At the TM level, a (010)-oriented monoclinic Pb4S2Se3Sn surface (Cm, monoclinic) (d_slab = 4.2 Å) (remark: doubtful: it includes the strain energy of another functional's geometry) shows a specific surface energy of 0.29 J m-2. At the HSE06 hybrid DFT level, the (11-20) surface of Sc2Zr3Zn2 (R3m) (9.5 Å film) (remark: doubtful: it includes the strain energy of another functional's geometry) shows a specific surface energy of 1.57 J m-2. According to DFT (PBEsol), a (11-20)-oriented trigonal Co2NiRh surface (P3m1, trigonal) (d_slab = 5.1 Å) has a specific surface energy of 2.75 J m-2. At the SevenNet-0+D3(BJ) (machine-learned potential) level, the (010) surface of Ba3MgGe2 (Ibam) (7.7 Å film) shows a specific surface energy of 0.31 J m-2. At the MACE-MPA-0 (machine-learned potential) level, a (110)-oriented tetragonal Al4NiRh5 surface (P4/mmm, tetragonal) (d_slab = 8.4 Å) shows a specific surface energy of 1.89 J m-2. At the PET-OMat-S (machine-learned potential) level, a (010)-oriented monoclinic Cs2I5Li3 surface (C2/m, monoclinic) (d_slab = 9.3 Å) shows a specific surface energy of 0.08 J m-2. At the SevenNet-l3i5 (machine-learned potential) level, a (10-10)-oriented trigonal AuBi2Ni surface (P-3m1, trigonal) (d_slab = 3.8 Å) shows a specific surface energy of 0.29 J m-2. According to HSE06 hybrid DFT, a (101)-oriented tetragonal CuGa2Te4 surface (I-42m, tetragonal) (d_slab = 15.5 Å) (remark: doubtful: it includes the strain energy of another functional's geometry) has a specific surface energy of 0.40 J m-2. According to r2SCAN meta-GGA, a (100)-oriented orthorhombic AlInO3 surface (Pnma, orthorhombic) (d_slab = 10.5 Å) has a specific surface energy of 1.62 J m-2. At the r2SCAN meta-GGA level, the (100) surface of Al5P4Sb (I-4) (17.7 Å film) shows a specific surface energy of 1.47 J m-2. According to TM, a (11-20)-oriented hexagonal B4CrTa surface (P6/mmm, hexagonal) (d_slab = 9.2 Å) (remark: doubtful: it includes the strain energy of another functional's geometry) has a specific surface energy of 3.32 J m-2. According to r2SCAN+SOC, a (100)-oriented orthorhombic RhV surface (Cmmm, orthorhombic) (d_slab = 14.4 Å) has a specific surface energy of 3.12 J m-2. At the MACE-MPA-0 (machine-learned potential) level, a (010)-oriented monoclinic Cs4O4Ru surface (C2/m, monoclinic) (d_slab = 13.2 Å) shows a specific surface energy of 0.37 J m-2. According to DFT (PBEsol), a (10-10)-oriented rhombohedral Au3InMg4 surface (R-3m, rhombohedral) (d_slab = 6.8 Å) (remark: doubtful: the cells may differ in a second way, such as a distortion that only some of them made, so their differences needn't come from the stated change) has a specific surface energy of 0.92 J m-2. At the DFT (PBEsol) level, a (110)-oriented tetragonal AgGaPd2 surface (P4/mmm, tetragonal) (d_slab = 8.2 Å) shows a specific surface energy of 1.32 J m-2. According to PET-OMat-S (machine-learned potential), a (010)-oriented monoclinic CdMgTe3Zn surface (Cm, monoclinic) (d_slab = 4.5 Å) has a specific surface energy of 0.20 J m-2. According to MACE-MPA-0 (machine-learned potential), a (001)-oriented tetragonal Rh2Ta surface (I4_1/amd, tetragonal) (d_slab = 12.0 Å) has a specific surface energy of 2.53 J m-2. Measurements on SiO2 (amorphous) find a mean surface energy of 0.259 J/m² (296 K, surface enthalpy, dried precipitated silica gel, heat of solution calorimetry). According to r2SCAN meta-GGA, the (001) surface of alpha-cristobalite SiO2 (P41212) (5.3 Å film) has a specific surface energy of 2.23 J m-2. According to DFT-LDA, the (010) surface of Tl3Cd2I7 (Pbam) (7.4 Å film) (remark: doubtful: it includes the strain energy of another functional's geometry) has a specific surface energy of 0.25 J m-2. At the HISS level, a (10-10)-oriented hexagonal HfZr2 surface (P6/mmm, hexagonal) (d_slab = 4.3 Å) (remark: doubtful: it includes the strain energy of another functional's geometry) shows a specific surface energy of 2.17 J m-2. According to N12, a (010)-oriented monoclinic BrTe2ThTl surface (P2_1/m, monoclinic) (d_slab = 8.9 Å) (remark: doubtful: it includes the strain energy of another functional's geometry) has a specific surface energy of 0.29 J m-2. At the WC level, a (110)-oriented tetragonal AgCaSr surface (I4mm, tetragonal) (d_slab = 10.7 Å) (remark: doubtful: it includes the strain energy of another functional's geometry) shows a specific surface energy of 0.50 J m-2. At the PET-MAD-S 1.6 (machine-learned potential) level, a (110)-oriented orthorhombic Hf2MoPtSi2 surface (Pmn2_1, orthorhombic) (d_slab = 9.7 Å) shows a specific surface energy of 2.48 J m-2. According to r2SCAN+rVV10, a (100)-oriented orthorhombic BrI2Li3 surface (Imm2, orthorhombic) (d_slab = 10.9 Å) has a specific surface energy of 0.24 J m-2. At the DFT (PBEsol) level, a (001)-oriented tetragonal O5Sc4 surface (I4/m, tetragonal) (d_slab = 4.3 Å) shows a specific surface energy of 1.03 J m-2. According to HSE06 hybrid DFT, a (11-20)-oriented rhombohedral AgCo2Cu surface (R3m, rhombohedral) (d_slab = 5.2 Å) (remark: doubtful: it includes the strain energy of another functional's geometry) has a specific surface energy of 1.19 J m-2. At the HSE06 hybrid DFT level, the (11-20) surface of NaCd4As3 (R-3m) (11.1 Å film) (remark: doubtful: it includes the strain energy of another functional's geometry) shows a specific surface energy of 0.49 J m-2. According to HSE06 hybrid DFT, the (100) surface of TiB (Cmcm) (9.8 Å film) (remark: doubtful: it includes the strain energy of another functional's geometry) has a specific surface energy of 3.50 J m-2. According to HSE06 hybrid DFT, a (10-10)-oriented hexagonal CoGa3Ti2 surface (P6_3/mmc, hexagonal) (d_slab = 8.7 Å) (remark: doubtful: it includes the strain energy of another functional's geometry) has a specific surface energy of 1.54 J m-2. According to DFT (PBEsol), a (10-10)-oriented trigonal In2Sn7 surface (P-31m, trigonal) (d_slab = 9.8 Å) has a specific surface energy of 0.48 J m-2. At the HISS+SOC level, a (10-10)-oriented hexagonal NbSiTi surface (P-62m, hexagonal) (d_slab = 11.7 Å) (remark: doubtful: it includes the strain energy of another functional's geometry) shows a specific surface energy of 2.81 J m-2. At the SevenNet-0 (machine-learned potential) level, a (10-11)-oriented AlB2-type zirconium diboride surface (d_slab = 6.5 Å) shows a specific surface energy of 2.34 J m-2.